Calculated properties

Y3In3HfTe8 [R-3m]; r²SCAN+rVV10; enthalpy of formation -1.09 eV atom⁻¹
NaLaP2O7 [Pnma]; r²SCAN; average atomic basin volume of sodium from Bader analysis 8.7 Å^3; average atomic basin volume of lanthanum from Bader analysis 18.2 Å^3; average atomic basin volume of phosphorus from Bader analysis 2.8 Å^3; average atomic basin volume of oxygen from Bader analysis 16.1 Å^3